{"compound": "B2 ZnY", "space_group": "Pm-3m", "method": "DFT (r2SCAN)", "electronic DOS in a window of about ±0.2 eV centered on the Fermi energy [states/eV per atom]": 0.893, "average electron speed at the Fermi level [10⁵ m/s]": 3.925}
{"compound": "Bi2InSbSe6", "system": "nanosheet", "method": "DFT-PBEsol", "average electron effective mass [m₀]": 0.15}